First-principles data

When the reaction [C5H14NSi]* + NiCp2 → C5H5* + [C5H14NSi]Ni(C5H5)* (NiCp2 = bis(cyclopentadienyl)nickel) at a full inhibitor layer of (dimethylamino)trimethylsilane (bound by SiMe3(NMe2) → SiC5H14N* + ½ H2; 1.9 per nm²) on bare ruthenium(0001) (1.57 nm² supercell, gas pressure 10 Pa) is calculated with transition-state theory on optB88-vdW//r2SCAN+rVV10 (remark: not checked against measurements; from a constrained structure, not a true saddle; with estimated vibrations), the log10 of the rate constant from the adsorbed state in s⁻¹ at 250 °C is -18.5. We ran transition-state theory on optB88-vdW//r2SCAN+rVV10 on the reaction [C6H5N]H* + HfCl4 → [C6H5N]HfCl3* + HCl at a full inhibitor layer of aniline (bound by aniline + NH2* → C6H6N* + NH3; 3.8 per nm²), less one molecule per cell, on aminated monoclinic HfO2(001), with 3.8 bridging NH2 and 3.8 bridging OH per nm² (1.06 nm² cell, gas at 10 Pa) (remark: not checked against measurements; from a constrained structure, not a true saddle; the slab has a lower form; the true top may be higher; with estimated vibrations) and found that its log10 of the rate constant from the adsorbed state in s⁻¹ at 250 °C is 0.8. When the reaction Mo(CO)2(NO)* + H2 → Mo(CO)(NO)(H2)* + CO on amorphous TiO2 with 4.1 OH per nm², carrying the product of O-H* + Mo(MeCp)(CO)2(NO) → O-Mo(CO)2(NO)* + MeCpH (1.46 nm² supercell, gas pressure 10 Pa) is calculated with transition-state theory on rev-vdW-DF2//r2SCAN+rVV10 (remark: not checked against measurements; one patch of a glass that a learned potential made; with estimated vibrations), the log10 of the rate constant from the adsorbed state in s⁻¹ at 250 °C is -6.0. We ran transition-state theory on HSE06-D3(BJ)//r2SCAN+rVV10 on the reaction Ru(EtCp)2 → Ru(EtCp)* + EtCp* (Ru(EtCp)2 = bis(ethylcyclopentadienyl)ruthenium) at a full inhibitor layer of (dimethylamino)trimethylsilane (bound by SiMe3(NMe2) + H* → SiC3H9* + C2H7N; 2.8 per nm²) on hydroxylated wz-ZnO(0001) slab with a bridging OH surface density of 5.6 nm⁻² (1.44 nm² supercell, gas pressure 10 Pa) (remark: not checked against measurements; from a constrained structure, not a true saddle; other bonds change too; the polar slab has an unscreened field; with estimated vibrations) and found that its log10 of the rate constant from the adsorbed state in s⁻¹ at 250 °C is -42.6. When the reaction Ru(chd)(CO)3 → RuC9H8O3* (in which its C bonds to the surface's N; Ru(chd)(CO)3 = tricarbonyl(1,3-cyclohexadiene)ruthenium) on distorted cubic TaN(100), bare (1.54 nm² supercell, gas pressure 10 Pa) is calculated with transition-state theory on optB88-vdW//r2SCAN+rVV10 (remark: r2SCAN+rVV10 missed its lab check on sticking probabilities; a structure isn't fully relaxed; its electronic state is in doubt; the ideal slab's distortion is peculiar to this cell; with estimated vibrations), the log10 of the rate constant from the adsorbed state in s⁻¹ at 250 °C is 2.0. When the reaction [C4H10O3Si]* + Ru(tmm)(CO)3 → [C4H10O3Si]Ru(tmm)(CO)2* + CO (Ru(tmm)(CO)3 = tricarbonyl(trimethylenemethane)ruthenium) at a full inhibitor layer of butyltrihydroxysilane (bound by Si(nBu)(OH)3 → SiC4H11O3* + ½ H2; 5.4 per nm²), less one molecule per cell, on bare Cu(111) (1.48 nm² cell, gas at 10 Pa) is calculated with transition-state theory on optB88-vdW//r2SCAN+rVV10 (remark: not checked against measurements; a lower path may exist; from a constrained structure, not a true saddle; the reference layer relaxed to a lower form; with estimated vibrations), the log10 of the rate constant from the adsorbed state in s⁻¹ at 250 °C is -23.5. When the reaction [C2H5S]* + Ru(tmm)(CO)3 → [C2H5S]Ru(tmm)(CO)2* + CO (Ru(tmm)(CO)3 = tricarbonyl(trimethylenemethane)ruthenium) at a full inhibitor layer of diethyl sulfide (bound by Et2S → C2H5S* + C2H5*; 2.2 per nm²), less one molecule per cell, on pristine (100) surface of TiN (1.78 nm² supercell, gas pressure 10 Pa) is calculated with transition-state theory on rev-vdW-DF2//r2SCAN+rVV10 (remark: not checked against measurements; a spectator ligand has slipped on or left its metal; an unconfirmed saddle; the top may be a constrained point on the way into the layer; with estimated vibrations), the log10 of the rate constant from the adsorbed state in s⁻¹ at 250 °C is -2.4. When the reaction MoO2Cl2 → MoOCl2* + O* at a full inhibitor layer of butanethiol (bound by BuSH → C4H9S* + ½ H2; 7.0 per nm²), less one molecule per cell, on bare rhodium(111) (0.99 nm² supercell, gas pressure 10 Pa) is calculated with transition-state theory on optB88-vdW//r2SCAN+rVV10 (remark: not checked against measurements; an unconfirmed saddle; its electronic state is in doubt; r2SCAN+rVV10's magnetism here may be an artefact; the reference layer relaxed to a lower form; with estimated vibrations), the log10 of the rate constant from the adsorbed state in s⁻¹ at 400 °C is -3.3. We ran transition-state theory on optB88-vdW//r2SCAN+rVV10 on the reaction Zr(NMe2)4 → Zr(NMe2)3* + NMe2* (Zr(NMe2)4 = tetrakis(dimethylamido)zirconium) at a full inhibitor layer of aniline (bound by aniline + OH* → C6H6N* + H2O; 2.3 per nm²), less one molecule per cell, on hydroxylated m-ZrO$_{2}$($\bar{1}$11) slab carrying 4.5 bridging OH per nm² (1.33 nm² supercell, gas pressure 10 Pa) (remark: not checked against measurements; with estimated vibrations) and found that its log10 of the rate constant from the adsorbed state in s⁻¹ at 250 °C is 8.7. We ran transition-state theory on ωB97M-V//r2SCAN+rVV10 on the reaction Ru(tmm)(CO)3 → Ru(tmm)(CO)2* + CO (Ru(tmm)(CO)3 = tricarbonyl(trimethylenemethane)ruthenium) at a full inhibitor layer of butanethiol (bound by BuSH + OH* → C4H9S* + H2O; 5.8 per nm²) on hydroxylated hexagonal La2O3(0001), with 10.0 OH per nm² (1.20 nm² cell, gas at 10 Pa) (remark: not checked against measurements; from a constrained structure, not a true saddle; the slab has a lower form; the surface has many forms, and lower ones may exist; with estimated vibrations) and found that its log10 of the rate constant from the adsorbed state in s⁻¹ at 250 °C is -66.9. We ran transition-state theory on HSE06-D3(BJ)//r2SCAN+rVV10 on the reaction O-H* + Ru(tmm)(CO)3 → O-Ru(CO)3(tmm·H)* (Ru(tmm)(CO)3 = tricarbonyl(trimethylenemethane)ruthenium) at a full inhibitor layer of aniline (bound by aniline + OH* → C6H6N* + H2O; 3.6 per nm²) on w-CoO(0001) with a bridging OH density of 5.7 × 10¹⁴ cm⁻² (Co native oxide model) (1.40 nm² supercell, gas pressure 10 Pa) (remark: not checked against measurements; an upper limit; from a constrained structure, not a true saddle; the true top may be higher; with estimated vibrations) and found that its log10 of the rate constant from the adsorbed state in s⁻¹ at 250 °C is -17.6. When the reaction HfCl4 → HfCl3* + Cl* at a full inhibitor layer of (dimethylamino)trimethylsilane (bound by SiMe3(NMe2) → SiC3H9* + C2H6N*; 0.7 per nm²) on dried amorphous SiO2, with strained, exposed Si and 1.4 free OH per nm² (1.45 nm² cell, gas at 10 Pa) is calculated with transition-state theory on rev-vdW-DF2//r2SCAN+rVV10 (remark: not checked against measurements; one patch of a glass that a learned potential made; the slab has a lower form; with estimated vibrations), the log10 of the rate constant from the adsorbed state in s⁻¹ at 250 °C is 5.4. We ran transition-state theory on optB88-vdW//r2SCAN+rVV10 on the reaction MoO2Cl2 → MoOCl2* + O* on NiSi(010) (bare, space group Pnma, shortest axis b) (1.13 nm² supercell, gas pressure 10 Pa) (remark: r2SCAN+rVV10 missed its lab check on sticking probabilities; a structure isn't fully relaxed; includes a rearrangement of the surface; other bonds change too; the adsorbed molecule has a nearly broken bond; the slab has a lower form) and found that its log10 of the rate constant from the adsorbed state in s⁻¹ at 250 °C is -1.5. When the reaction MoCl5 → MoCl4* + Cl* at a full inhibitor layer of benzoic acid (bound by PhCOOH + OH* → C7H5O2* + H2O; 4.5 per nm²) on amorphous Al$_{2}$O$_{3}$ surface bearing 7.2 OH groups per nm² (1.11 nm² supercell, gas pressure 10 Pa) is calculated with transition-state theory on HSE06-D3(BJ)//r2SCAN+rVV10 (remark: not checked against measurements; from a constrained structure, not a true saddle; its electronic state is in doubt; one patch of a glass that a learned potential made; the slab has a lower form; with estimated vibrations), the log10 of the rate constant from the adsorbed state in s⁻¹ at 400 °C is -24.5. We ran transition-state theory on optB88-vdW//r2SCAN+rVV10 on the reaction AlEt3 → AlEt2* + Et* (AlEt3 = triethylaluminium) at a full inhibitor layer of aniline (bound by aniline → C6H6N* + ½ H2; 2.7 per nm²) on bare tungsten(110) (1.48 nm² supercell, gas pressure 10 Pa) (remark: not checked against measurements; an unconfirmed saddle; with estimated vibrations) and found that its log10 of the rate constant from the adsorbed state in s⁻¹ at 250 °C is -11.8. When the reaction [C4H9S]* + MoO2Cl2 → Cl* + [C4H9S]MoO2Cl* at a full inhibitor layer of butanethiol (bound by BuSH → C4H9S* + ½ H2; 5.9 per nm²), less one molecule per cell, on bare Mo(110) (1.54 nm² cell, gas at 10 Pa) is calculated with transition-state theory on optB88-vdW//r2SCAN+rVV10 (remark: not checked against measurements; from a constrained structure, not a true saddle; the adsorbed precursor is ionized, so this holds only at about one per cell; the top may be a constrained point on the way into the layer; the top of the way in, as none of the reaction's own was located; with estimated vibrations), the log10 of the rate constant from the adsorbed state in s⁻¹ at 400 °C is 6.5.